hexagonal CaMgNi3B (P6/mmm) by r²SCAN → Fermi-level density of states 0.42 per eV per atom
Nb2PtAl3 (P63/mmc) by r²SCAN → unscreened plasma frequency 2.90 eV, Fermi-surface rms average of vF 4.76 ×10⁵ m/s, product of electrical resistivity ρ and carrier mean free path λ 29.1 ×10⁻¹⁶ Ω m², smallest principal plasma frequency 2.24 eV, largest principal plasma frequency 3.89 eV, ρ0λ along the best axis 16.7 ×10⁻¹⁶ Ω m²
orthorhombic Ac4GaCl5 (Immm) by HSE → theoretical band gap with SOC 0.00 eV
monoclinic Rb2Ag2PuSe4 (C2/m) by HSE → theoretical bandgap 0.74 eV
monoclinic La8CoRuPt2 (P2/m) by r²SCAN → volume per atom 32.6 Å3/atom
triclinic In5Ga2 (P-1) by r²SCAN → G 10.1 GPa, Young's modulus E 27.9 GPa, Poisson's ratio σ 0.38, theoretical density 6.75 g cm⁻³, bulk modulus 39.2 GPa, A^U 0.66
tetragonal YNiGa6 (P4/mmm) by r²SCAN → mean ε2 over 800–2500 nm (interband only, no Drude term) 42
monoclinic CsPbHgBr5 (C2/c) by r2SCAN+rVV10 → volume per atom 38.9 Å3/atom